Calculated properties

| Formula | Case | Functional | Remark | Ga 2p BE shift vs. mean Ga BE of the defect-free film [eV] |
|---|---|---|---|---|
| InGaZnO4 (amorphous, quench rate = 270 K/ps) | Ga atom (with a share of the trapped electrons; neighbours O at 1.90, 1.95 and 1.95 Å; nearest metal In at 2.92 Å; 1.5 Å from the defect) at an O vacancy (charge 0; the missing O was bonded to 1 In, 1 Ga and 2 Zn; nearest metals Ga at 1.5 Å, In at 1.9 Å, Zn at 2.2 Å, Zn at 2.5 Å and In at 3.5 Å) | r2SCAN ΔSCF | not checked against measurements; a learned potential made the glass | -0.25 |